SnZnO2 (space group P21/m); r2SCAN+D3(BJ) (remark: doubtful); theoretical Eg (direct): 1.856 eV